DFT results

At the DFT-PBE level, ordered VSi0.5Ge0.5 in Pmmm (remark: doubtful: it includes the strain energy of another functional's geometry) shows a formation enthalpy of -0.18 eV atom⁻¹.